Calculated properties

crystal & case & functional & remark & In 3d XPS binding energy shift vs. the mean over In atoms in the defect-free film [eV] \\
\hline
amorphous In-Zn oxide (In:Zn = 2:1) & In atom (with a share of the trapped electrons; neighbours O at 2.15, 2.17, 2.35 and 2.47 Å; nearest metal Zn at 2.82 Å; 6.72 Å from the defect) at interstitial H (charge -1; as a hydroxyl; nearest metals Zn at 2.5 Å, In at 2.5 Å, Zn at 2.5 Å, In at 2.9 Å and Zn at 3.1 Å) & HSE06 ΔSCF on r2SCAN geometries & not checked against measurements; a learned potential made the glass; it may ionize in a larger cell; metals trap two of the electrons, and in HSE06 such forms are almost never as stable as charge +1; without the cell's charged background, about 0.2 eV higher per unit of positive charge & -0.82 \\